Ga_Si in B20 rhodium silicide (#198) (1 in every 16 substituted) was studied in PET-MAD-S 1.6 (machine-learned potential), where its substitution energy equals 0.03 eV.
the (010) WNb2CN2 surface (#38) (5.9 Å thick film) was studied in GGA-PBEsol, where its computed band gap equals 0.00 eV.
ordered Rb0.5K0.5H (#166) was studied in PET-OMAD-S (machine-learned potential), where its shear modulus (Hill average) equals 8.63 GPa, its Young's modulus (Hill average) equals 20.78 GPa, its elastic constant C11 equals 24.49 GPa, its elastic constant C12 equals 5.13 GPa, its elastic constant C13 equals 6.61 GPa and its elastic constant C33 equals 19.90 GPa.
A 2D sheet of BiScSb2Te6 (#8) (layer number N = 1) was studied in PET-OMAD-S+D3(BJ) (machine-learned potential), where its formation energy equals -0.26 eV/atom.
Within GGA-PBE, a (100) thin film of ordered Hf0.5Ti0.5Ge0.5Si1.5 (thickness ≈ 9 Å, indices referred to the ordered cell, Pd substituted for the outermost Ge) is found to have a computed band gap of 0.00 eV.
the (111) face-centered cubic copper surface (4.2 Å thick film) was studied in RPBE (remark: doubtful: it includes the strain energy of another functional's geometry), where its surface energy equals 1.04 J/m2. Measurements on Cu (fcc, Fm-3m) find a mean surface energy of 1.7 J/m².
Within PET-MAD-S 1.6 (machine-learned potential), the (11-20) surface of CaAlAs (P3m1) (9.9 Å film) is found to have a surface energy of 0.80 J/m2.
The (11-20) surface plane of ZnSiN2 (zinc silicon nitride) (#156) (6.1 Å thick film) was studied in PBEsol+D3(BJ), where its electron affinity equals 4.11 eV.